According to DFT-r2SCAN, Ni on an Al site at the Σ7 (321)[-111] symmetric tilt grain boundary of CsCl-structured RuAl (solute on the Al site 2.2 Å away from the interface plane, boundary area of 1.00 nm² per solute atom) (remark: not checked against measurements) has a ΔE$_{seg}$ from a substitutional site in bulk RuAl (negative = attractive) of -0.19 eV.
According to DFT-r2SCAN, Al occupying Ru sites at the coincidence-lattice interface of RuAl(110) against Si-terminated SiC(111) of the 3C polytype (antisite on the most open Ru site, interfacial coverage 1 atom / 1.64 nm², surface cells matched 13:20, rotation 16.1°, SiC strained 0.8% and -1.3%) (remark: not checked against measurements; an idealized interface, with no sites tried inside the SiC; the host has moments that may be an artifact) has a ΔE$_{seg}$ from a substitutional site in bulk RuAl (negative = attractive) of 0.76 eV.
According to DFT-r2SCAN, Cu_Al at the RuAl(110)/α-quartz SiO$_2$(0001) coincidence interface with O-terminated SiO$_2$ (Γ = 1/1.26 atoms/nm², 10:6 interface supercell, twisted by 0°, SiO$_2$ lattice strained 1.1% and -1%) (remark: not checked against measurements; an idealized interface, with no sites tried inside the SiO2; the partner has distorted; may not be fully relaxed; the host has moments that may be an artifact; the interface was relaxed in a higher electronic state) has a lowest segregation energy, referenced to a substitutional site in bulk RuAl (negative values favour segregation) of -0.76 eV.